Calculations on Sb on B's site in zinc-blende BP in F-43m (neutral) with PBEsol (partly with r2SCAN force constants) + T-matrix and Boltzmann transport (remark: the same calculation in r2SCAN missed its lab check; rough, as its electronic state depends on the k-points) yield a lattice thermal conductivity at 300 K for a defect concentration of 1 × 10¹⁷ cm⁻³ of 491 W m-1 K-1, a lattice thermal conductivity at 300 K for a defect concentration of 1 × 10¹⁸ cm⁻³ of 464 W m-1 K-1, a κ_L at 300 K with 1 × 10¹⁹ defects/cm³ of 343 W m-1 K-1 and a lattice heat conductivity for 1 × 10²⁰ defects per cubic centimetre at 300 K of 128 W m-1 K-1.

With r2SCAN + T-matrix and Boltzmann transport, we obtain for a Ge substitutional on C (Ge_C) in 4H-carborundum (4H, C(h) site, charge state +2, 2 unpaired electrons, free-carrier scattering neglected, directionally averaged) (remark: this method missed its lab check on dopants that give free carriers; the defect's scattering is probably a little low; leaves out scattering by the defect's spin or reorientation; rough, as its electronic state depends on the k-points; the force constants are rough; sensitive to a small gap between the defect's levels) a lattice thermal conductivity at 300 K for a defect concentration of 1 × 10¹⁷ cm⁻³ of 423 W m-1 K-1, a lattice thermal conductivity at 300 K for a defect concentration of 1 × 10¹⁸ cm⁻³ of 390 W m-1 K-1, a κ_L at 300 K with 1 × 10¹⁹ defects/cm³ of 281 W m-1 K-1 and a lattice heat conductivity for 1 × 10²⁰ defects per cubic centimetre at 300 K of 133 W m-1 K-1.